r²SCAN's bands fitted to HSE06's (with spin-orbit coupling) gives Li2Tl2GeTe4 (No. 42) a HSE06+SOC band gap of the bands used of 0.80 eV. r²SCAN predicts that PdCu7 (No. 225) has a heat of formation of -0.04 eV per atom. phonons at Γ and the response to a field (r²SCAN+rVV10) gives zinc-blende cadmium(II) telluride (No. 216) (temperature: 600, bands: hse06, carriers: electrons, doping: 19) an AMSET input static dielectric constant ε0 of 10.4 and an effective PO phonon energy ħω_PO of 21 meV. HSE06 with spin-orbit coupling where it matters, at 300 K gives Sn3WO6 (C2/c) a density of states effective mass of holes calculated with the HSE06 hybrid functional of 7.62 mₑ. G0W0@r²SCAN gives B4C (Cm) a calculated lowest direct G₀W₀ quasiparticle gap including SOC of 4.39 eV and a lowest direct bandgap relative to the fundamental bandgap (one-shot GW with spin-orbit interaction) of 0.35 eV. derived from AMSET without the carriers' screening of phonons (r²SCAN's bands fitted to HSE06's, with spin-orbit coupling), and from the phonons' Boltzmann equation (r²SCAN+rVV10) predicts that InGeTe3 (No. 148) (temperature: 600, bands: hse06, carriers: holes, doping: 19) has a maximum p-type thermoelectric figure of merit at 600 K (κL scaled from 300 K) of 0.682. r²SCAN predicts that Sc2GeTe4 (No. 12) has an electronic dielectric permittivity εel (r2SCAN meta-GGA) of 14.71. r²SCAN with the gap of HSE06, with independent particles predicts that CaMnO2Cl (No. 12) has a thin-film extinction coefficient (k) at λ = 193 nm of 0.49 and a n_film(193 nm) of 2.05. r²SCAN, with independent particles gives YScS2 (No. 166) a thin-film extinction coefficient (k) at λ = 365 nm of 0.31 and a n_film(365 nm) of 1.34. r²SCAN gives YAg3O4 (No. 223) a bulk modulus K of 146 GPa. r²SCAN gives Ag3GeS4 (No. 121) a modulus of rigidity (G) of 14 GPa and a Young's modulus of 38 GPa. r²SCAN gives MnNiAs (112) (No. 62) an E_vac − EF of 4.44 eV. HSE predicts that NiHfF6 (Fm-3m) has a calculated E_gap of 6.65 eV. HSE predicts that Na4Sn5O12 (No. 2) has a calculated E_gap of 3.26 eV. r²SCAN+U predicts that Bi17W3O34 (No. 1) has a bulk modulus K of 51 GPa. r²SCAN+DMFT at 600 K with a fixed double counting gives Ni2MnIn (No. 225) (double counting: fixed, bands: r2scan, kelvin: 600, wavelength: 5000) a band gap in the paramagnetic state (DMFT optics) of 0.0 eV, a reflectance at a wavelength of 5000 nm from dynamical mean-field theory of 88 %, an optical absorption coefficient α at λ = 5000 nm (DMFT) of 34.5 per μm, a ∫σ_DMFT(ω)dω/∫σ_band(ω)dω for ħω below 0.5 eV of 121 %, a solar absorptance αs of a planar surface (DMFT) of 38.1 % and a DMFT-calculated visible light transmission (VLT) through a 10 nm metal layer of 27 %. r²SCAN, intrinsic part, bands filled at 300 K gives Zr5AgPb3 (No. 193) (remark: without its moments) a σSH (r2SCAN, spin ∥ spin current) of 51 ħ/e S/cm and a spin-Hall conductivity (SHC) at the r²SCAN level of -199 ħ/e S/cm. a fit to the RPA's screening (on r²SCAN's bands) gives BeP2N4 (R-3) a range-separation parameter μ of 1.47 Å⁻¹. r²SCAN, intrinsic part, bands filled at 300 K predicts that Pt4Ag (No. 166) has a σSH (r2SCAN, spin ∥ spin current) of 324 ħ/e S/cm and a spin-Hall conductivity (SHC) at the r²SCAN level of 1732 ħ/e S/cm. r²SCAN gives Ni4SiB (No. 11) a bulk modulus K of 228 GPa. HSE predicts that CrSnSbO6 (No. 102) (remark: without scattering by spins) has a HSE06 lattice thermal conductivity in the a direction at 300 K from the phonon BTE of 32.29 W/(m·K), a lattice thermal conductivity κb at 300 K from HSE06 BTE calculations of 32.29 W/(m·K), a HSE06 lattice thermal conductivity κ_lat in the c direction at 300 K from the phonon Boltzmann equation of 40.34 W/(m·K), a κL,avg (300 K, isotopically pure, BTE, HSE06) of 36.09 W/(m·K) and a phonon thermal conductivity in the direction of highest conductivity at 300 K from HSE06 Boltzmann transport calculations of 40.34 W/(m·K). r²SCAN gives ν-dysprosium orthoborate a bulk modulus K of 113 GPa. HSE06+D3 predicts that PdTeBr2 (No. 2) has a calculated E_gap of 1.61 eV. r²SCAN gives FeIr5 (No. 12) a heat of formation of -0.05 eV per atom. r²SCAN+DMFT at 600 K with J = 0.35 eV and a fixed double counting, paramagnetic, with an assumed rate for phonons gives Heusler Co2MnGa (No. 225) (j: 0.35, double counting: fixed, bands: r2scan, kelvin: 600) a DMFT resistivity in the paramagnetic state at 600 K of 121 μΩ cm and a paramagnetic DMFT Seebeck coefficient at 600 K of -21 μV/K. HSEsol gives Cd2ZnTe3 (Cc) a magnetization M of 0.00 μB per atom. r²SCAN gives KAlSb4 (No. 62) a bulk modulus K of 24 GPa. r²SCAN gives FeGe3 (P-1) a calculated E_gap of 0.00 eV. GGA-PBEsol predicts that La2Te (No. 139) has a magnetization M of 0.00 μB per atom. r²SCAN gives BaSrMo2O6 (221) (No. 225) an E_vac − EF of 3.47 eV. strained cells' levels (r²SCAN, without spin-orbit coupling) predicts that AgZnGaTe3 (No. 20) (temperature: 600, bands: hse06, carriers: holes, doping: 19) has a valence-band deformation potential of 2.3 eV. r²SCAN predicts that Cd4OSe3 (No. 215) has a D_calc of 5.81 g/cm3, an energy above the lowest-energy combination of other phases of 89 meV/atom and an E_coh per atom of 2.64 eV per atom.